clean Ru(0001), Cl atom (bonded to Nb) of intact adsorbed NbCl5, adsorbate coverage of 0.99 per nm²
functional: r2SCAN ΔSCF on r2SCAN+rVV10 geometries
remark: not checked against measurements
initial-state part of the Cl 2p3/2 shift (relative to Cl bonded to Nb in gaseous NbCl5, a mean over 5 such atoms, after adding the adsorbate-free surface's work function): -1.42 eV

(2×1)-reconstructed Si(100) surface with one Si–NH2 and one Si–H per dimer, all Si–NH2 on the same side of the row, Cl atom (bonded to Ta; one of 5 alike) of intact adsorbed TaCl5, adsorbate coverage of 0.85 per nm²
functional: r2SCAN ΔSCF on r2SCAN+rVV10 geometries
remark: not checked against measurements
initial-state part of the Cl 2p3/2 BE shift, referenced to Cl bonded to Ta in gaseous TaCl5, mean over 5 such atoms: -1.24 eV

hydroxylated monoclinic ZrO2(-111), with 4.5 bridging OH per nm², Cl atom (bonded to Cl, and to Zr of the surface; accepting an H bond from O) of intact adsorbed Cl2, coverage 0.75 per nm²
functional: r2SCAN ΔSCF on r2SCAN+rVV10 geometries
remark: not checked against measurements; at best metastable, as a reacted form is lower; a bond of the surface opens
Cl 2p3/2 BE shift due to initial-state effects (reference: Cl attached to one Cl in an isolated Cl2 molecule): -1.93 eV